{"formula": "enargite-type Cu3SbS4", "case": "Ta_Sb, substituted fraction x = 1/4", "xc": "DFT-PBEsol", "mean density of states in a window of roughly ±0.4 eV centred on EF [states/eV per atom]": 0.252}
{"formula": "NbWCrMn", "sg": "F-43m", "case": "neutral W vacancy, 32-atom cell", "xc": "r2SCAN+rVV10", "mean density of states in a window of roughly ±0.4 eV centred on EF [states/eV per atom]": 0.589, "spin polarization near EF [%]": -37.16, "total magnetic moment per cell [μ_B]": 5.155, "maximum atom-resolved spin moment [μ_B]": 0.771}
{"formula": "BaAu3Bi3", "sg": "P63/m, No. 176", "xc": "DFT (LDA)", "mean density of states in a window of roughly ±0.4 eV centred on EF [states/eV per atom]": 0.388}
{"formula": "ScZnIn", "sg": "P31m", "xc": "DFT (LDA)", "mean density of states in a window of roughly ±0.4 eV centred on EF [states/eV per atom]": 0.652}
{"formula": "RhMn2NiSe8", "sg": "C2/m, No. 12", "xc": "rVV10", "remark": "not the ground state", "mean density of states in a window of roughly ±0.4 eV centred on EF [states/eV per atom]": 0.491, "spin polarization near EF [%]": -6.26, "isotropic shear modulus μ (Hill approximation) [GPa]": 19.54, "polycrystalline Young's modulus (Hill) [GPa]": 51.78, "ω_max(Γ) of the simulation cell [cm-1]": 252.5, "maximum atom-resolved spin moment [μ_B]": 2.897}
{"formula": "Hf2Ti2VN5", "sg": "R-3m, No. 166", "case": "neutral Hf_V, cell size N_atoms = 40", "xc": "HSE12", "mean density of states in a window of roughly ±0.4 eV centred on EF [states/eV per atom]": 0.272}
{"formula": "Ni3AuC", "sg": "Pm-3m", "case": "Ga substituting for Au, 1 in 8", "xc": "vdW-DF-cx", "mean density of states in a window of roughly ±0.4 eV centred on EF [states/eV per atom]": 0.810, "maximum atom-resolved spin moment [μ_B]": 0.001}
{"formula": "InCoF6", "sg": "R-3, No. 148", "case": "neutral In_i, cell size N_atoms = 32", "xc": "OFR2", "remark": "doubtful: the cells may differ in a second way, such as a distortion that only some of them made, so their differences needn't come from the stated change", "mean density of states in a window of roughly ±0.4 eV centred on EF [states/eV per atom]": 0.240}
{"formula": "Sn2Ge4Te7", "sg": "R-3m, No. 166", "case": "In_Ge (site 2 of 2), substituted fraction x = 1/16", "xc": "r2SCAN+rVV10", "mean density of states in a window of roughly ±0.4 eV centred on EF [states/eV per atom]": 0.397}
{"formula": "L12 TiPt3", "case": "Y_Pt, substituted fraction x = 1/24", "xc": "DFT-PBEsol", "mean density of states in a window of roughly ±0.4 eV centred on EF [states/eV per atom]": 0.685}
{"formula": "Si7C5Ge2", "sg": "I-4m2, No. 119", "case": "Bi_Si (site 4 of 4), with 14.3% bismuth", "xc": "DFT (LDA)", "remark": "doubtful", "mean density of states in a window of roughly ±0.4 eV centred on EF [states/eV per atom]": 0.265}
{"formula": "NbPd6Au2", "sg": "Immm, No. 71", "xc": "DFT-PBEsol", "mean density of states in a window of roughly ±0.4 eV centred on EF [states/eV per atom]": 0.506, "mixing energy relative to NbPd8 and NbAu8 in the I4/mmm structure [meV per atom]": -77.44}
{"formula": "In2Al4N3P3", "sg": "P1, No. 1", "case": "Zn_In (site 1 of 2), substituted fraction x = 1/4", "xc": "r2SCAN+SOC", "mean density of states in a window of roughly ±0.4 eV centred on EF [states/eV per atom]": 0.109}
{"formula": "Hf4IrAuSi4", "sg": "P4/m, No. 83", "xc": "DFT-r2SCAN", "mean density of states in a window of roughly ±0.4 eV centred on EF [states/eV per atom]": 0.375, "mixing energy relative to Hf2IrSi2 and Hf2AuSi2 in the P4/mbm structure [meV per atom]": 15.46}
{"formula": "HfTaTi2Se8", "sg": "Cm, No. 8", "xc": "optB88-vdW", "mean density of states in a window of roughly ±0.4 eV centred on EF [states/eV per atom]": 0.409}
{"formula": "La3TiBi5", "sg": "P63/mcm, No. 193", "xc": "DFT-r2SCAN", "mean density of states in a window of roughly ±0.4 eV centred on EF [states/eV per atom]": 0.411}